RhFe2Si (space group No. 99) / r²SCAN / reflectance at 450 nm 51 % / reflectance at 550 nm 52 % / reflectance at 633 nm 57 % / reflectance at 650 nm 59 %
AlY7 (space group No. 225) / r²SCAN / Im ε_inter at ħω = 3 eV 8.4 / Im ε_inter at ħω = 5 eV 5.0
MnWTa2 (space group No. 225) / r²SCAN / unscreened intraband plasma energy 5.49 eV / position of the lowest plasmon resonance 15.56 eV / solar absorptance of an opaque sample 40 % / visible light transmittance of a 10 nm film 16 % / mean imaginary part of the interband dielectric function from 800 to 2500 nm 34
In2ZnY3 (space group No. 123) / r²SCAN / C_abs/V of a small sphere in water (400–700 nm) 14 μm²/μm³ / C_abs/V of a small sphere in water (700–1350 nm) 3.9 μm²/μm³
AgCuYCa (space group No. 216) / r²SCAN / reflectance at 450 nm 34 % / reflectance at 550 nm 45 % / reflectance at 633 nm 41 % / reflectance at 650 nm 44 %
Al2PtIrLa (space group No. 129) / r²SCAN / number of 5d electrons per lanthanum atom in filled states 2.1 / centroid of the occupied La 5d PDOS (E_F = 0) -2.88 eV / number of 4f electrons per lanthanum atom in filled states 0.2 / centroid of the occupied La 4f PDOS (E_F = 0) -2.20 eV / number of 5d electrons per iridium atom in filled states 8.1 / centroid of the occupied Ir 5d PDOS (E_F = 0) -2.96 eV
NaCaPuBr6 (space group P-31c) / r²SCAN+rVV10 / minimum plutonium–bromine bond distance d_min 2.87 Å / minimum calcium–bromine bond distance d_min 2.88 Å / minimum sodium–bromine bond distance d_min 2.98 Å
AlGa2Au6 (space group No. 12) / r²SCAN / Au 5d contribution to N(E_F) in states per eV per Au atom 0.095 / Ga 4s contribution to N(E_F) in states per eV per Ga atom 0.14 / Ga 4p contribution to N(E_F) in states per eV per Ga atom 0.34 / Al 3p contribution to N(E_F) in states per eV per Al atom 0.35
AlNiY2O6 (space group No. 14) / r²SCAN+U / EFG tensor eigenvalue V_zz for Al -2.60 ×10²¹ V/m² / η of the EFG at Al 0.78 / Al quadrupolar coupling magnitude 9.22 MHz / Al NQR frequency ν_NQR (highest line) 2.53 MHz
Al2SnB2O6F2 (space group No. 141) / r²SCAN / hole effective mass along the c axis 1.7 mₑ
YScZr2 (space group Amm2) / r²SCAN / maximum ρλ over the transport axes 21.1 ×10⁻¹⁶ Ω m²
Ni2Co7Y3 (space group No. 166) / r²SCAN / net spin moment 0.82 μ_B/atom
Ni5MgSb (space group No. 123) / r²SCAN / N(E_F) 0.62 per eV per atom
C12H14CoN4O4S2 (space group No. 2) / r²SCAN+rVV10 / mean atoms-in-molecules (AIM) basin volume for Co 9.1 Å³ / mean atoms-in-molecules (AIM) basin volume for C 11.0 Å³ / mean atoms-in-molecules (AIM) basin volume for O 15.3 Å³ / mean atoms-in-molecules (AIM) basin volume for N 13.3 Å³ / mean atoms-in-molecules (AIM) basin volume for H 4.7 Å³ / mean atoms-in-molecules (AIM) basin volume for S 33.3 Å³
BiIn3Mg4 (space group No. 51) / r²SCAN / plasma energy ħω_p 6.29 eV / rms band velocity at the Fermi level 9.29 ×10⁵ m/s / ρλ 12.3 ×10⁻¹⁶ Ω m² / lowest plasma frequency ω_p 5.79 eV / max. plasma freq. 6.54 eV / resistivity scaling figure of merit ρλ for the best axis 11.6 ×10⁻¹⁶ Ω m²
SnAcRbS3 (space group No. 11) / r²SCAN+rVV10 / centre of gravity of the occupied Sn 5s states with respect to the top of the valence band -5.77 eV / number of 5p electrons per tin atom in filled states 1.9 / number of 3p electrons per sulfur atom in filled states 4.7 / centre of gravity of the occupied S 3p states with respect to the top of the valence band -2.10 eV